With vdW-DF2, we obtain for Cu3Ag3Sn2Sb2 (Pm) (remark: doubtful) a near-Fermi-level density of states (DOS, window half-width ≈ 0.4 eV) of 0.463 states/eV per atom. Calculations on ScHf5C6 (C2/m) with EV93 yield a near-Fermi-level density of states (DOS, window half-width ≈ 0.4 eV) of 0.234 states/eV per atom. With HSE12, we obtain for a Ru_{Rh} center in ScRh2NiB (P4/mmm) (1 in 12) a near-Fermi-level density of states (DOS, window half-width ≈ 0.4 eV) of 0.214 states/eV per atom. Calculations on Cs2ZnCl4F (P4/mmm) with TM yield a near-Fermi-level density of states (DOS, window half-width ≈ 0.4 eV) of 1.580 states/eV per atom. With DFT-LDA, we obtain for WPt8 (I4/mmm) a near-Fermi-level density of states (DOS, window half-width ≈ 0.4 eV) of 0.850 states/eV per atom. Calculations on a V_{Se}× center in Zr6CoSe2 (P31m) (27-atom cell) with hybrid DFT (HSE06) yield a near-Fermi-level density of states (DOS, window half-width ≈ 0.4 eV) of 0.632 states/eV per atom. Calculations on CoRu8 (C2/m) with WC yield a near-Fermi-level density of states (DOS, window half-width ≈ 0.4 eV) of 1.135 states/eV per atom. With DFT (r2SCAN), we obtain for a Be_{Cu} center in Cu2Al3 (P-3m1) (1 in 12) a near-Fermi-level density of states (DOS, window half-width ≈ 0.4 eV) of 0.239 states/eV per atom. Calculations on a neutral Pd-on-Nb antisite in Nb2Pd9Bi (P4/mmm) (24-atom cell) with HSEsol yield a near-Fermi-level density of states (DOS, window half-width ≈ 0.4 eV) of 0.350 states/eV per atom. With BEEF-vdW, we obtain for a neutral Ba vacancy in Ba2PdZn3Ga4 (P-4m2) (30-atom cell) a near-Fermi-level density of states (DOS, window half-width ≈ 0.4 eV) of 0.470 states/eV per atom. With WC, we obtain for ordered Sn0.25Ge0.75 (R3m) a near-Fermi-level density of states (DOS, window half-width ≈ 0.4 eV) of 0.093 states/eV per atom. With DFT (r2SCAN), we obtain for a P_{Bi} center in Y3Bi2S (P-3m1) (1 in 8) a near-Fermi-level density of states (DOS, window half-width ≈ 0.4 eV) of 0.290 states/eV per atom.